| Crystal | Symmetry | Case | Functional | Result |
|---|---|---|---|---|
| NaBaLaBr6 | P3 | - | DFT-PBEsol | lowest optical phonon at the zone centre (negative if imaginary) 51.75 cm⁻¹; mean electronic relative permittivity 4.103; long-wavelength refractive index (mean over directions) 2.026; birefringence (extraordinary less ordinary index) 0.053 |
| Sr2TaNbO7 | Cm | -1.5% biaxial strain in the (001) plane | DFT-PBEsol | lowest optical phonon at the zone centre (negative if imaginary) 70.95 cm⁻¹; mean electronic relative permittivity 3.409; long-wavelength refractive index (mean over directions) 1.846 |
| Sn3TeSe5 | R3, #146 | under biaxial strain of -0.75% in the (0001) plane | r²SCAN+rVV10 | lowest optical phonon at the zone centre (negative if imaginary) 58.32 cm⁻¹ |
| Sc2HfN | Immm | +2.4% biaxial strain in the (001) plane | DFT-r2SCAN | lowest optical phonon at the zone centre (negative if imaginary) 146.2 cm⁻¹ |